{"formula": "Sr2GdCu3O7", "sg": "Pmmm", "xc": "r2SCAN+DMFT at 600 K, paramagnetic", "largest equal-time local moment along one axis in DMFT [μB]": 0.87, "largest long-lived local moment along one axis in paramagnetic DMFT [μB]": 0.31, "Eg (DMFT, paramagnetic) [eV]": 0.0}